First-principles data

At the r2SCAN level, AgInGeSe4 (I-4) shows a hole mass (harmonic mean over directions) of 0.447 m_e.